DFT results

rev-vdW-DF2 run on BaAg2TiS4 in I222 finished: conduction-band effective mass = 0.50 m₀
HSE06 run on HfZrSi2S2 in Imma finished: computed Eg = 0.00 eV
PBE run on monoclinic Ir₃TeSe₅ in No. 8 finished: enthalpy of formation = -0.31 eV atom⁻¹
LDA run on beta-trigermanium tetranitride in No. 176 finished: V/N = 11.9 A^3/atom